{"formula": "RbSrCl2Br", "sg": "P4/mbm", "case": "(101) surface, 9.4 Å film", "xc": "rev-vdW-DF2", "remark": "doubtful: it includes the strain energy of another functional's geometry", "surface energy [J/m2]": 0.32}
{"formula": "In2Te", "sg": "C2/m", "case": "(001) surface, 12.6 Å film", "xc": "HSE06", "remark": "doubtful: it includes the strain energy of another functional's geometry", "surface energy [J/m2]": 0.05}
{"formula": "Y₂PdGe(010) surface", "sg": "#11", "case": "12.8 Å thick", "xc": "HSE06", "remark": "doubtful: it includes the strain energy of another functional's geometry", "surface energy [J/m2]": 1.32}
{"formula": "MgRuIrSn(110) surface", "sg": "#216", "case": "4.4 Å thick", "xc": "PET-OMat-S (machine-learned potential)", "surface energy [J/m2]": 1.49}
{"formula": "Li₂TiO₃(010) surface", "sg": "#15", "case": "4.3 Å thick", "xc": "PET-OMat-S+D3(BJ) (machine-learned potential)", "surface energy [J/m2]": 2.66}
{"formula": "Zr5MoRh4", "sg": "P4/mmm", "case": "(110) surface, 9.3 Å film", "xc": "r2SCAN+SOC", "surface energy [J/m2]": 1.74}
{"formula": "Ag₇Cu₂(100) surface", "sg": "#12", "case": "17.3 Å thick", "xc": "PBEsol", "surface energy [J/m2]": 1.38}
{"formula": "Nb₂Mo₃(110) surface", "sg": "#123", "case": "9.0 Å thick", "xc": "PBEsol", "surface energy [J/m2]": 2.87}
{"formula": "ThRh₂B₂C(100) surface", "sg": "#139", "case": "7.7 Å thick", "xc": "MACE-MPA-0 (machine-learned potential)", "surface energy [J/m2]": 1.92}
{"formula": "Ba₂ZnAl(112̄0) surface", "sg": "#160", "case": "8.9 Å thick", "xc": "r2SCAN", "surface energy [J/m2]": 0.52}
{"formula": "Ta₂VMo₃(101) surface", "sg": "#123", "case": "11.9 Å thick", "xc": "HSE06", "remark": "doubtful: it includes the strain energy of another functional's geometry", "surface energy [J/m2]": 3.32}
{"formula": "TiPdP(001) surface", "sg": "#62", "case": "10.9 Å thick", "xc": "MS-B86bl", "remark": "doubtful: it includes the strain energy of another functional's geometry", "surface energy [J/m2]": 1.67}